| Compound | Symmetry | Method | Average effective mass of holes [m₀] |
|---|---|---|---|
| CuSi₂P₃ | P3₁ | r2SCAN+rVV10, without spin-orbit coupling, averaged at 300 K, over all directions | 0.42 |
| Mg₂Hf₂(CN₂)₃N₂ | R3̄m | r2SCAN, averaged at 300 K, over all directions | 2.72 |
| Na2GeS3 | Aea2 | r2SCAN, averaged at 300 K, over all directions | 0.95 |
| silver chloride (AgCl) | P4/nmm | r2SCAN+rVV10, averaged at 300 K | 1.73 |
| NdCrS3 | Pnma | r2SCAN, without spin-orbit coupling, averaged at 300 K, over all directions | 0.57 |
| Sr₃Sn₂O₅S₂ | I4/mmm | r2SCAN+rVV10, averaged at 300 K | 1.21 |
| Ca₃Al₂Ge₃O₁₂ garnet | - | r2SCAN, averaged at 300 K, over all directions | 7.48 |
| ScCrS₃ | P6₃22 | r2SCAN, without spin-orbit coupling, averaged at 300 K, over all directions | 0.91 |